Computed values

Q: What does HSE06 on r2SCAN geometries give for an In atom (bonded to 6 O; 3.75 Å from the defect) at an O vacancy holding two H (charge +2; as one H on metal and a hydroxyl; the missing O was bonded to 4 In; nearest metals In at 2.1 Å, In at 2.1 Å, In at 2.4 Å, In at 2.6 Å and In at 3.5 Å) in a-In2O3 (remark: such values missed their lab check, which had only other elements; a learned potential made the glass)?
A: The quadrupole coupling C_Q of ¹¹⁵In is -331 MHz.

Task: estimate the LAK on r2SCAN geometries result for an In atom (with a share of the trapped electrons; neighbours O at 2.18, 2.21, 2.24 and 2.31 Å; nearest metal In at 2.81 Å; 2.14 Å from the defect) at an O vacancy holding one H (charge -1; as H on metal; the missing O was bonded to 3 In and 1 Zn; nearest metals In at 1.9 Å, In at 2.1 Å, In at 2.6 Å, Zn at 2.7 Å and In at 2.9 Å) in amorphous In-Zn mixed oxide with a molar In-to-Zn ratio of 2:1 (remark: such values missed their lab check, which had only other elements; a learned potential made the glass; it may ionize in a larger cell; metals trap two of the electrons, and in HSE06 such forms are almost never as stable as charge +1; the sign means little, as η is near 1).
Answer: quadrupole coupling C_Q of ¹¹⁵In -122 MHz and field-gradient asymmetry η 0.81

Q: What does LAK on r2SCAN geometries give for an In atom (bonded to 5 O; 3.56 Å from the defect) at interstitial H (charge -1; as H on metal; nearest metals In at 1.8 Å, In at 2.1 Å, Ga at 2.7 Å, Ga at 2.8 Å and In at 3.2 Å) in amorphous In-Ga-Zn-O (In:Ga:Zn = 2:3:1) (remark: such values missed their lab check, which had only other elements; a learned potential made the glass; the structure isn't a minimum in HSE06; usually not the lowest form at this charge; includes a lasting rearrangement of the glass)?
A: The quadrupole coupling C_Q of ¹¹⁵In is 205 MHz.

Task: estimate the LAK on r2SCAN geometries result for an In atom (bonded to 5 O; to 6 O without the defect; 2.86 Å from the defect) at an O vacancy (charge +2; the missing O was bonded to 3 In and 1 Zn; nearest metals Zn at 1.3 Å, In at 2.3 Å, In at 2.4 Å, In at 2.9 Å and Zn at 3.2 Å) in amorphous In-Zn mixed oxide with a molar In-to-Zn ratio of 5:1 (remark: such values missed their lab check, which had only other elements; a learned potential made the glass; includes a lasting rearrangement of the glass).
Answer: quadrupole coupling C_Q of ¹¹⁵In 195 MHz